DFT results

Calculations on MnCuCs₂I₅Cl [Fmm2] with GGA-PBEsol yield a calculated VBM–CBM gap of 0.42 eV.
With HSE06, we obtain for Sc substituting for Ca in cubic antiperovskite Ca3GeO [Pm-3m] (1 in 24) (remark: doubtful) a net μ_spin per cell of 1 μB and a max. atomic spin moment ms of 0.302 μB.
Calculations on the Ga_Cd defect (site 2 of 2) in HgCd₂S₃ [P6₃mc] (sublattice concentration 1/12) with HSE06 yield a calculated widest DOS gap near the Fermi level EF of 1.153 eV and a calculated highest occupied to lowest unoccupied eigenvalue gap of 0.000 eV.
Calculations on the CmPd₃ (111) surface [Pm3̄m] (9.4-Å-thick slab) with v2-sregTM (remark: not the ground state) yield a magnetic moment per atom of 1.77 Bohr magnetons per atom.